Computed values

HSE run on WSe3O12 (C2, #5), uniaxially strained by -1% along [001] finished: calculated smallest valence-to-conduction band gap at the same k-point = 1.738 eV, ΔE vs. the undeformed cell = 0.915 meV/atom, σ (uniaxial, tension positive) = -2.790 GPa
r²SCAN run on LaScAl2O6 (lanthanum scandium aluminum oxide) (P4/mmm, #123), at p = 9 GPa finished: calculated smallest valence-to-conduction band gap at the same k-point = 3.001 eV